{"formula": "Pd2Zn3", "sg": "P-3m1", "xc": "MACE-MPA-0 (machine-learned potential)", "compression modulus [GPa]": 92}
{"formula": "ScMn2Al4", "sg": "No. 139", "xc": "DFT (PBEsol)", "formation energy per atom [eV atom⁻¹]": -0.31}
{"formula": "MgTiF6", "sg": "No. 163", "case": "+3% uniaxial strain along [0001]", "xc": "DFT (PBEsol)", "mean atomic volume [Å³ per atom]": 12.7}
{"formula": "Pd2Si3", "sg": "No. 194", "xc": "PET-OMAD-S (machine-learned potential)", "compression modulus [GPa]": 147}
{"formula": "Cu2RhCo4Ni", "sg": "P4/mmm", "case": "on the lattice of Ir2RhCo4Ni", "xc": "vdW-DF-C09", "magnetic moment [Bohr magnetons per atom]": 1.02}
{"formula": "beta-Nb2C", "sg": "No. 162", "case": "-1% uniaxial strain along [11-20]", "xc": "DFT (PBEsol)", "density of states N(E) averaged over approximately EF ± 0.2 eV [states/eV per atom]": 0.438, "strain energy per atom [meV per atom]": 1.531, "uniaxial tensile stress (negative in compression) [GPa]": -3.291}
{"formula": "CsRb2MnO4", "sg": "No. 121", "case": "at 1.5 GPa", "xc": "HSE06 hybrid DFT", "mean atomic volume [Å³ per atom]": 20.9}
{"formula": "ordered LaAs0.8P0.2", "sg": "No. 166", "xc": "DFT (PBEsol)", "density of states N(E) averaged over approximately EF ± 0.2 eV [states/eV per atom]": 0.132}
{"formula": "N", "sg": "No. 194", "xc": "rev-vdW-DF2", "electron band mass [m₀]": 1.81}
{"formula": "NbCo4Pt", "sg": "No. 216", "xc": "DFT-LDA", "mean atomic volume [Å³ per atom]": 11.7}
{"formula": "Cu3Mg", "sg": "Pm-3m", "xc": "WC", "density of states N(E) averaged over approximately EF ± 0.2 eV [states/eV per atom]": 0.311}
{"formula": "CaMnF6", "sg": "No. 148", "xc": "r2SCAN meta-GGA", "formation energy per atom [eV atom⁻¹]": -3.29}
{"formula": "RbGeO", "sg": "No. 139", "case": "at 3 GPa", "xc": "revTPSS", "density of states N(E) averaged over approximately EF ± 0.2 eV [states/eV per atom]": 0.211}
{"formula": "ordered Sc0.4In0.4Al0.2N", "sg": "No. 160", "xc": "r2SCAN meta-GGA", "mean atomic volume [Å³ per atom]": 11.3}
{"formula": "FeAu", "sg": "No. 123", "xc": "WC", "magnetic moment [Bohr magnetons per atom]": 1.47}
{"formula": "Cs2BaCd2Se4", "sg": "No. 12", "xc": "PET-OMat-S (machine-learned potential)", "formation energy per atom [eV atom⁻¹]": -1.18}